Crystal  Space group  System  Functional  Remark  Result
amorphous oxide with a metal composition of In:Ga:Zn = 1:1:2  -  O atom (bonded to 1 Ga and 2 Zn; to 1 In, 1 Ga and 2 Zn without the defect; 2.38 Å from the defect) at an O vacancy holding two H (charge +2; as one H on metal and a hydroxyl; the missing O was bonded to 1 In, 1 Ga and 2 Zn; nearest metals In at 2.0 Å, Zn at 2.2 Å, Zn at 2.4 Å, Ga at 2.6 Å and Zn at 3.5 Å)  r2SCAN  such values missed their lab check; a learned potential made the glass; includes a lasting rearrangement of the glass  quadrupole coupling C_Q of ¹⁷O 5.23 MHz; field-gradient asymmetry η 0.47
TiAlN2  I41/amd  interstitial oxygen atom, most stable site, O takes a site of N and pushes that atom out, O next to 2 Al and 3 Ti and 1 N, host N displaced off the lattice sites  r2SCAN  -  shortest O-Al distance 1.87 Å; shortest O-Ti distance 2.15 Å; shortest O-N distance 2.33 Å; distance of O from the nearest ideal N site (a vacated one) 0.32 Å
amorphous In-Ga-Zn oxide (In:Ga:Zn = 1:1:4)  -  Ga atom (bonded to 4 O at 1.79 to 1.91 Å), defect-free, quenched sample 1  HSE06 on r²SCAN geometries  such values missed their lab check; a learned potential made the glass  quadrupole coupling C_Q of ⁷¹Ga -26.7 MHz
(O2)_i in a-GaZnO (Ga:Zn = 1:5)  -  at a site beside a void where it rests at charge 0 as a triplet O2 molecule, with O bonded to Zn at 2.44 Å, and O bonded to Zn at 2.40 Å  DD-PBE0  a learned potential made the glass; not checked against measurements, and a related check on crystals missed; one site in one model  effective correlation energy U 0.14 eV
the reaction CH3C(O)NCH* → CH3C(O)NC* + H* on Rh(111)  -  -  harmonic transition-state theory on r²SCAN+rVV10//rev-vdW-DF2  the same calculation in rev-vdW-DF2 missed its lab check on barriers; the saddle has no imaginary mode on a rigid slab; the slab's lower magnetic state isn't used  log10 of the forward rate constant in s⁻¹ (200 °C) 9.3; log10 of the forward rate constant in s⁻¹ (300 °C) 10.0; log10 of the forward rate constant in s⁻¹ (400 °C) 10.5; log10 of the backward rate constant in s⁻¹ (300 °C, per site at unit coverages) 5.0
disilicon dinitride oxide (Si2ON2)  Cmc21  phosphorus incorporated on the oxygen sublattice  DD-RSH-CAM  a charge may not be stable; the carriers may be the host's own; the host's gap may be too wide; this method missed its lab check  transition level above valence band (+3/+2) 1.49 eV; transition level below conduction band (+3/+2) 6.62 eV
N substituting for Se in an isolated 2H-WSe2 monolayer biaxially compressed by 2%  -  -  r²SCAN+rVV10 + SOC  such values missed their lab check  transition level above valence band (0/-1) 0.41 eV; transition level below conduction band (0/-1) 1.01 eV; transition level relative to the vacuum level (0/-1) -4.61 eV
cobalt disilicide (CoSi2)  Fm-3m  self-supporting film (orientation (111), thickness 2.45 nm), 24-atomic-layer slab, both surfaces Si-terminated, unrelaxed spacing of 0.77 Å to the subsurface Co layer, T = 300 K, transport along [10-1]  RPBE on rescaled r²SCAN geometries  not checked against measurements  ballistic conductance per width 23.9 G₀/nm; ballistic conductance per cross-sectional area 0.746 ×10¹⁵ S/m²; ratio to the bulk's ballistic conductance per area 0.952; ratio to the bulk's conductivity (at the same constant relaxation time) 0.764